Computed values

compound & symmetry & system & lab value & theory & remark & result \\
\hline
intermetallic AgIn & C2/m & (100)-oriented surface, 9.6 Å thick film & - & DFT-r2SCAN & - & calculated band gap 0.00 eV \\
PbMgSeTe & R3m & (11-20)-oriented surface, 8.5 Å thick film & - & DFT-PBE & - & surface energy 0.24 J/m² \\
intermetallic CaSn & Cmcm & (010)-oriented surface, 5.7 Å thick film & - & DFT-PBEsol & - & average nearest-neighbour interatomic distance 3.101 Å; slab thickness between the outermost nuclei 2.828 Å; minimum interatomic distance 2.967 Å \\
ordered W0.5Mo0.5SSe & Pm & neutral vacancy on the Mo sublattice (next to 2 S and 4 Se), vs. pure elements, 24 atoms/cell & - & PBE+D3(BJ) & - & E_form 5.49 eV \\
Ge7C & Cm & (010)-oriented surface, 9.5 Å thick film & - & PBE+D3 & - & electron work function 4.50 eV \\
ordered Ba0.5Sr0.5Cl2 & P4/mmm & - & - & PET-OMAD-S (machine-learned potential) & - & alloy formation enthalpy from the Fm-3m parent compounds SrCl2 and BaCl2 6.981 meV per atom \\
ordered Cd0.5Zn0.5S & P3m1 & (11-20)-oriented surface, 4.0 Å thick film & - & HSE06@PBE & - & electron affinity 3.40 eV \\
ordered In0.875Al0.125N & P-42m & Hg replacing In (site 3 of 4), x_Hg = 7.14% & - & DFT-PBE & doubtful & net spin magnetic moment per cell 0.258 μ_B; largest local magnetic moment (spin contribution) 0.044 μ_B \\
HfSTe & C2/m & - & - & PBE+D3(BJ) & - & lattice parameter a 14.01 Å; length of lattice vector b 3.694 Å; lattice constant c 6.457 Å; density 7.285 g/cm3; average nearest-neighbour interatomic distance 2.649 Å; angle between the a and c axes of the conventional cell 112.7 ° \\
intermetallic TaTiRu2 & P4/mmm & (110)-oriented surface, 8.7 Å thick film & - & PW91 & doubtful: it includes the strain energy of another functional's geometry & surface energy 2.14 J/m² \\
CsCl-type FeCo & - & - & ordered moment 3 μB (CuZn type, for Fe, ordered state) & DFT-PBE & - & Voigt–Reuss–Hill shear modulus 89.02 GPa; polycrystalline Young's modulus (Hill) 231.0 GPa; largest local magnetic moment (spin contribution) 2.769 μ_B; mixing energy relative to Fe and Co in the Im-3m structure -106.6 meV per atom; ν_H 0.298; speed of sound (longitudinal, polycrystalline) 6.098 km s⁻¹ \\
zirconium nitride ZrN & I4/mmm & neutral H interstitial, (001) biaxial strain ε = -3%, 32-atom cell, Zr-rich limit & - & DFT (LDA) & doubtful: it includes the strain energy of another functional's geometry & E_form 1.21 eV \\